{"formula": "substrate-free ZrO2 film 6 cation layers thick, cut parallel to the (001) plane of the monoclinic P21/c crystal", "case": "both in-plane lattice parameters strained by -1.5%, bare faces", "xc": "r2SCAN+rVV10", "remark": "not checked against measurements", "mean metal–ligand bond distance ⟨d⟩ in metal layer 1 numbered from the surface and averaged over the two faces [Å]": 2.057, "mean metal–ligand bond distance ⟨d⟩ in metal layer 2 numbered from the surface and averaged over the two faces [Å]": 2.116, "mean metal–ligand bond distance ⟨d⟩ in metal layer 3 numbered from the surface and averaged over the two faces [Å]": 2.124}
{"formula": "substrate-free Hf0.5Zr0.5O2 film 5 cation layers thick, cut parallel to the (-111) plane of the monoclinic P21/c crystal", "case": "Hf/Zr/Hf/Zr plane sequence, 1 O replaced per side per 44 Å² cell, with 2 F for every O removed", "xc": "r2SCAN+rVV10", "remark": "not checked against measurements", "bond length averaged over cation layer 1 counting inward from the surface with the higher vacuum level E_vac [Å]": 2.124, "bond length averaged over cation layer 2 counting inward from the surface with the higher vacuum level E_vac [Å]": 2.136, "bond length averaged over cation layer 3 counting inward from the surface with the higher vacuum level E_vac [Å]": 2.134, "bond length averaged over cation layer 4 counting inward from the surface with the higher vacuum level E_vac [Å]": 2.135, "bond length averaged over cation layer 5 counting inward from the surface with the higher vacuum level E_vac [Å]": 2.130}
{"formula": "substrate-free HfO2 film 6 cation layers thick, cut parallel to the (010) plane of the monoclinic P21/c crystal", "case": "no adsorbates", "xc": "r2SCAN+rVV10", "remark": "not checked against measurements", "mean metal–ligand bond distance ⟨d⟩ in metal layer 1 numbered from the surface and averaged over the two faces [Å]": 2.078, "mean metal–ligand bond distance ⟨d⟩ in metal layer 2 numbered from the surface and averaged over the two faces [Å]": 2.128, "mean metal–ligand bond distance ⟨d⟩ in metal layer 3 numbered from the surface and averaged over the two faces [Å]": 2.118}
{"formula": "a free-standing (10-10) film of 7 cation layers cut from wurtzite (P63mc) GaN", "case": "bare", "xc": "r2SCAN+rVV10", "remark": "not checked against measurements", "mean metal–ligand bond distance ⟨d⟩ in metal layer 1 numbered from the surface and averaged over the two faces [Å]": 1.901, "mean metal–ligand bond distance ⟨d⟩ in metal layer 2 numbered from the surface and averaged over the two faces [Å]": 1.949, "mean metal–ligand bond distance ⟨d⟩ in metal layer 3 numbered from the surface and averaged over the two faces [Å]": 1.947, "mean metal–ligand bond distance ⟨d⟩ in metal layer 4 numbered from the surface and averaged over the two faces [Å]": 1.947}